Simulation summary

Within DFT (r2SCAN), an isolated Br solute atom in Ta2VC2 (R-3m) is found to have a solution energy of Br on the C site of 4.65 eV, an E_sol(Br_C) at the solubility limit of 6.33 eV and a misfit volume of substitutional bromine on the carbon sublattice of 13.5 Å^3.